{"compound": "H2Se over Ir(111) partly covered by a (2×2) O adlayer of one-quarter monolayer in fcc threefold hollows", "system": "0.98 intact molecules per nm²", "method": "r²SCAN+rVV10", "min. d(Se–Ir), adsorbate Se to surface Ir [Å]": 2.46, "largest Δd(Se-H) on adsorption [Å]": 0.019}